Calculated properties

| Compound | Symmetry | Method | Energy of formation [eV/atom] |
|---|---|---|---|
| Zn5S3Se2 | Cm | r2SCAN | -0.93 |